Simulation summary

[r²SCAN+D3(BJ)-ATM] Mo2Se3Te, neutral Se-on-Te antisite in a sheet, 36-atom cell: theoretical widest gap in the density of states around EF = 1.434 eV, theoretical energy gap between occupied and unoccupied states = 1.434 eV
[HSE06] W3MoS2Se6 [P-6m2], neutral S interstitial, 36-atom cell: theoretical widest gap in the density of states around EF = 0.893 eV, theoretical energy gap between occupied and unoccupied states = 0.893 eV
[r2SCAN] MgZn2S3 [P63mc]: theoretical widest gap in the density of states around EF = 2.953 eV, theoretical energy gap between occupied and unoccupied states = 2.953 eV
[mBJ] Sr2Zr3O8 [C2/m]: theoretical widest gap in the density of states around EF = 4.932 eV, theoretical energy gap between occupied and unoccupied states = 4.932 eV
[HSE06] Cu2 Mg1 Se3 Si1 Te1 [Cm], Sb atom occupying a Si lattice site, 1 of 4 replaced: theoretical widest gap in the density of states around EF = 1.071 eV, theoretical energy gap between occupied and unoccupied states = 0.000 eV
[HSE06] InGa3P2As2 [P-4m2], Ge substituting for P, 1 in 8: theoretical widest gap in the density of states around EF = 1.157 eV, theoretical energy gap between occupied and unoccupied states = 0.000 eV
[HSE06] SiS2 [C2], Al substituting for Si (site 1 of 2), 1 in 16: theoretical widest gap in the density of states around EF = 3.490 eV, theoretical energy gap between occupied and unoccupied states = 0.000 eV
[HSE06] Hg2 Se1 Te3 Zn2 [Pm], I atom occupying a Se lattice site (site 1 of 2), 1 of 4 replaced (remark: doubtful): theoretical widest gap in the density of states around EF = 0.406 eV